Formula; Symmetry; Case; Method; Result; observed
CaPd5Ge2; I4/mmm, No. 139; (001) facet; r2SCAN; work function 4.94 eV; -
ZnIn2GeN4; I-42m, No. 121; -; derived from HSE06, and from the study of doping limits (r²SCAN+rVV10, against HSE06's band edges); span between the two doping limits 1.49 eV; -
CaSnSe2; R-3m; (0001) surface; r²SCAN+rVV10; ionization energy 4.48 eV; -
Sc2Ti3Si4; Pnma, No. 62; (101) facet; r2SCAN; work function 3.86 eV; -
Na2MgBr4; Pbam, No. 55; -; r²SCAN+rVV10; "shear modulus 12 GPa; Young's modulus 32 GPa"; -
ZnSiBi2; I-42d, No. 122; (100) facet; r2SCAN; work function 4.31 eV; -
ScHf2N3; P-3m1; compare: mixture; BEEF-vdW against the same mixture relaxed again; energy in BEEF-vdW above the mixture of its competing phases 10 meV per atom; -
RhAu4; I4/m, No. 87; (231) facet; r²SCAN+rVV10; work function 5.25 eV; -
NbCuSi2; P4/nmm, No. 129; -; r2SCAN; "shear modulus 115 GPa; Young's modulus 283 GPa"; -
Sr5InAl5; P-6m2, No. 187; -; r2SCAN; volume 29.3 Å³/atom; -
Hf3S; Cmcm, No. 63; -; r2SCAN; "density 12.57 g/cm³; energy above competing phases 94 meV/atom; cohesive energy 6.34 eV/atom; states at Fermi level 0.56 per eV per atom"; -
AcIr3Ga2; P6/mmm, No. 191; (11-21) facet; r2SCAN; surface energy 1.56 J/m2; -
La2ZrO5; Pnma; -; HSE06; formation energy -3.59 eV/atom; -
Ag2Te2Se; R-3m, No. 166; -; HSE06; calculated band gap 0.00 eV; -
Ac3P2S; Immm, No. 71; -; PBEsol; "density 7.35 g/cm³; energy above competing phases -6 meV/atom; states at Fermi level 0.28 per eV per atom"; -
Cu2MgSiS4; Pmn21, No. 31; -; r²SCAN+rVV10; "density 3.46 g/cm³; energy above competing phases 9 meV/atom; cohesive energy 4.25 eV/atom"; density 3.392 g/cm³ (orthorhombic, from X-ray cell)
Sr10O(PO4)6; P3, No. 143; -; r2SCAN; "density 4.06 g/cm³; energy above competing phases 14 meV/atom; cohesive energy 5.80 eV/atom"; -
Ta3SnC; Cmcm, No. 63; -; r2SCAN; formation energy -0.31 eV/atom; -
SrHgCd2; Cmcm, No. 63; -; r2SCAN; net magnetic moment 0.00 μB/atom; -
TaV2C; Cmcm; (041) surface; r2SCAN; work function 3.96 eV; -
Cd2SeS; Pna21, No. 33; (100) facet; r2SCAN; surface energy 0.37 J/m2; -
LaNi4Pt; Cmmm, No. 65; (041) facet; r2SCAN; surface energy 1.88 J/m2; -
MgZrF6 (magnesium fluorozirconate); Fm-3m, No. 225; -; r2SCAN; "shear modulus 39 GPa; Young's modulus 102 GPa"; -
Rb2Tl2V2O7; P-3m1, No. 164; -; r²SCAN+U; calculated least direct gap 2.75 eV; -
TaAl2; Pnma, No. 62; -; r2SCAN; "spin polarisation of the current, negative for the minority spin 0.00 %; lowest plasma frequency of any direction 3.38 eV; highest plasma frequency of any direction 4.33 eV; resistivity times mean free path 16.4 10⁻¹⁶ Ω m²; resistivity times mean free path, along the best axis 13.7 10⁻¹⁶ Ω m²; resistivity times mean free path, along the worst axis 21.5 10⁻¹⁶ Ω m²"; -
ZnGaPS; R3m, No. 160; titanium at the gallium position; r²SCAN, against HSE06's band edges; "defect's donor level, below the conduction-band bottom 1.60 eV; defect's acceptor level, above the valence-band top 2.00 eV; defect's deepest level, from the nearer band edge 1.19 eV"; -
CuIn3Se5; P1, No. 1; -; r²SCANh; volume 27.3 Å³/atom; -
CaSn4Te5; R-3m, No. 166; -; r²SCAN+rVV10; formation energy -0.59 eV/atom; -
KAg2Te2; I4/mmm, No. 139; -; r²SCAN+rVV10; net magnetic moment 0.00 μB/atom; -
Zr2O; P312, No. 149; -; r²SCAN+rVV10; formation energy -2.01 eV/atom; -
MoSBr; F-43m, No. 216; -; r²SCAN+rVV10; formation energy -0.93 eV/atom; -
CaY2O4; Fd-3m, No. 227; -; HSE06; "calculated least direct gap 5.93 eV; density 4.25 g/cm³; energy above competing phases 43 meV/atom"; -